DFT results

optB88-vdW//rev-vdW-DF2 run on elementary step H₂O(ads) + Br(ads) → HBr(ads) + OH(ads) on tetragonal MoSi₂(110) (Mo/Si termination) (remark: not checked against measurements) finished: reaction energy with each species adsorbed separately = 0.89 eV
RPBE//rev-vdW-DF2 run on CH₃C(O)₂CHC(CH₂)O* dissociation to CH₃C(O)₂CHC(CH)O* + H* at the (100) surface of iridium (remark: not checked against measurements) finished: reaction energy with each species adsorbed separately = -0.02 eV
RPBE//rev-vdW-DF2 run on the reaction CH2C(O)CHCO* + O* → CHC(O)CHCO* + OH* on Rh(100) (remark: not checked against measurements) finished: reaction energy with each species adsorbed separately = 0.18 eV
rev-vdW-DF2//r2SCAN+rVV10 run on otherwise clean InSb(110), reaction C(CH3)3* → H* + CH2C(CH3)2(g) (β-hydride elimination; the group's β H atom goes to the In atom that bore the alkyl) at two bonded surface atoms (In-C(CH3)3 and bare Sb), 1.80 nm² cell (remark: not checked against measurements) finished: reaction energy to the separated products = 0.94 eV
RPBE//rev-vdW-DF2 run on the reaction CH3CH* → CH3* + CH* on Al-terminated D023-ZrAl3(110) (remark: not checked against measurements) finished: reaction energy with each species adsorbed separately = 0.29 eV
optB88-vdW//rev-vdW-DF2 run on reaction Si2Cl6* → 2 SiCl3* on Si-terminated C54-TiSi2(111) precovered with 8.8 Si per nm², surface cell area 1.36 nm² (remark: not checked against measurements) finished: reaction energy with each species adsorbed separately = -1.00 eV
rev-vdW-DF2//r2SCAN+rVV10 run on otherwise H-covered Ge(001)-2×1, reaction Br* + H* → HBr(g) (recombinative desorption) at facing atoms of two dimer rows (Ge-Br and Sn-H), 2.56 nm² cell (remark: not checked against measurements; a state with two lone dangling bonds may have a lower, spin-polarized form) finished: reaction energy to the separated products = 2.05 eV
r2SCAN+rVV10//rev-vdW-DF2 run on reaction SiH2Cl2* → SiHCl2* + H* on Si-terminated PtSi(011) (axes b < a < c) precovered with 3.8 CH3 per nm², surface cell area 1.58 nm² (remark: not checked against measurements) finished: reaction energy with each species adsorbed separately = -1.56 eV
r2SCAN+rVV10//rev-vdW-DF2 run on reaction WCl₅* + Si* → WCl₄* + SiCl* on Si-terminated tetragonal WSi₂(112) precovered with 14.5 Si per nm², surface cell area 1.24 nm² (remark: this method puts whole depositions too far uphill; the surface itself rearranges; an adsorbed state may be short-lived; the layer rearranges into a lower form than its reference; the search may have missed a lower arrangement of the layer) finished: reaction energy with each species adsorbed separately = -0.56 eV
r2SCAN+rVV10//rev-vdW-DF2 run on the reaction Ni(CH2CHCH2)(Cp)* → Ni(cyclo[CCHCHCHCH])(CH2CHCH2)* + H* on Al-terminated NiAl(100) (remark: this method puts whole depositions too far uphill; an adsorbate's ring lies on the surface, and has nearly left its metal) finished: reaction energy with each species adsorbed separately = -0.69 eV
rev-vdW-DF2 run on SiBrCl* → SiBr* + Cl* on Si-terminated ZrSi₂(021) (c < a < b) (remark: not checked against measurements) finished: reaction energy with each species adsorbed separately = -0.88 eV
r2SCAN+rVV10//rev-vdW-DF2 run on reaction Al(dmap)Cl2* → Al(dmap)Cl* + Cl* on Al/Cu-terminated θ-CuAl2(101), dmap: 1-dimethylamino-2-propoxide (remark: this method puts whole depositions too far uphill) finished: reaction energy with each species adsorbed separately = -0.23 eV
r2SCAN+rVV10//rev-vdW-DF2 run on reaction O2* → 2 O* on Ru(10-15) precovered with 0.6 cymene per nm², 1.69 nm² cell, cymene: p-cymene (remark: not checked against measurements; an adsorbed state may be short-lived; it may split as it lands; the search may have missed a lower arrangement of the layer) finished: reaction energy with each species adsorbed separately = -3.63 eV
r2SCAN+rVV10//rev-vdW-DF2 run on Ta(CH₃O)₅(NH₃)* → Ta(CH₃O)₄(NH₃)* + CH₃O* on TaN(101̄1) (ε phase, N-term.) (remark: this method puts whole depositions too far uphill) finished: reaction energy with each species adsorbed separately = -1.73 eV
r2SCAN+rVV10//rev-vdW-DF2 run on the reaction Hf(NH)Br4* → Hf(NH)Br3* + Br* on Hf/N-terminated HfN(100) (remark: this method puts whole depositions too far uphill) finished: reaction energy with each species adsorbed separately = -0.73 eV
rev-vdW-DF2//r2SCAN+rVV10 run on hydroxylated m-ZrO₂(1̄11) with 4.5 bridging OH per nm², reaction O-H* + Zr(MeCp)2Me(OMe) → O-Zr(MeCp)2(OMe)* + CH4 (first ligand exchange), 1.33 nm² supercell (remark: not checked against measurements) finished: ΔE_rxn (separated reactants → separated products) = -2.48 eV, ΔE from infinitely separated reactants to infinitely separated products for the best of the sites tested = -2.71 eV, reaction energy ΔE_r before product desorption, referenced to the separated reactants = -2.73 eV, E_des of the gas-phase product = 0.26 eV
PBE0-D3(BJ) on r2SCAN+rVV10 geometries run on Ta₃N₅ glass, reaction Ta-N + HBr → Ta-Br + H-N of one molecule with one Ta-N bond, for cleavage of one 1.93 Å bond selected for a low transition-state energy, where the attacked Ta has 6 N neighbors and the departing N has 2 Ta neighbors, with an Ta–N–Ta angle of 145° (remark: the same calculation in r2SCAN+rVV10 missed its lab check on reaction energies; a learned potential made the glass; other bonds change too; the search is unsure in glasses with a metal; the molecule falls apart with no barrier; the attacked bond doesn't fully break) finished: Δ_rE relative to the infinitely separated molecule and glass, negative if exoergic = -0.41 eV
rev-vdW-DF2//r2SCAN+rVV10 run on 4H-polytype SiC(0001) covered by H, reaction SiH4(g) + H* → SiH3* + H2(g) (exchange with a surface group; the molecule's Si atom gives one of its own H atoms to the leaving group, and takes the surface's) at a surface Si atom, 0.98 nm² surface cell (remark: not checked against measurements; the path's product lies well above the lowest) finished: ΔE_rxn from the separated reactants to the separated products = 1.69 eV, energy of the adsorbed products relative to the separated reactants, before desorption = 1.64 eV, desorption energy of the gas-phase product = 0.04 eV
rev-vdW-DF2//r2SCAN+rVV10 run on Si(110) covered by 1 ML F (one per top Si atom), etch step (*Si)(*SiF)SiF2 + Br(g) → (*Si)SiBrF2 + *SiF• (Br• breaking the Si-Si chain bond; once the site has reacted with 1 F2), 1.25 nm² surface cell (remark: not checked against measurements; without the halogen atom's spin-orbit coupling) finished: E(product) − E(separated reactants) = -1.11 eV
optB88-vdW//rev-vdW-DF2 run on the reaction SiH3Cl* → SiH3* + Cl* on Si-terminated TaSi2(10-12) precovered with 11.8 Si per nm², 1.53 nm² cell (remark: not checked against measurements) finished: reaction energy with each species adsorbed separately = -1.06 eV
rev-vdW-DF2 run on the reaction SiH3Cl* → SiH2Cl* + H* on Si-terminated Mo3Si(110) precovered with 7.4 Br per nm², 1.35 nm² cell (remark: not checked against measurements) finished: reaction energy with each species adsorbed separately = 0.42 eV
RPBE//r2SCAN+rVV10 run on InF3(01-12), ligand transfer F* + BCl3 → Cl* + BFCl2, which hands Cl to a top In atom (originally bonded to 6 F; already with 2 Cl in place of as many F), 1.17 nm² cell (remark: not checked against measurements; other bonds change too) finished: ΔE from separated reactants to adsorbed products, prior to desorption = 0.13 eV
r2SCAN+rVV10//rev-vdW-DF2 run on the reaction Ti(N(CH3)2)2Cl2* → Ti(N(CH3)2)2Cl* + Cl* on Si/Ti-terminated Ti5Si3(0001) (remark: this method puts whole depositions too far uphill; run without spin, with rev-vdW-DF2's change with spin added; the program warned about an electronic state) finished: reaction energy with each species adsorbed separately = -1.36 eV
r2SCAN+rVV10//rev-vdW-DF2 run on dissociation of adsorbed CHCCC into adsorbed CCCC and H on the Al/Ru-terminated RuAl(110) surface (remark: not checked against measurements; the slab's lower magnetic state isn't used) finished: reaction energy with each species adsorbed separately = -0.16 eV